DFT results

compound	space group	system	method	remark	result	experiment
LiBaAgHfS₄	P4̄2c, #112	-	optB88-vdW	doubtful: it includes the strain energy of another functional's geometry	E_f -1.71 eV/atom	-
cubic CsPbBr₃	Pm3̄m, #221	[110] axis strained uniaxially by -0.5%	r2SCAN	-	mass density 4.591 g/cm³; average nearest-neighbor distance ⟨dNN⟩ 3.213 angstrom; minimum first-shell distance around Cs 4.182 angstrom; maximum first-shell bond length around cesium 4.218 angstrom; ⟨ε⊥⟩ 0.188 %	unstrained CsPbBr3 (orthorhombic, Pnma): density = 4.86 g/cm³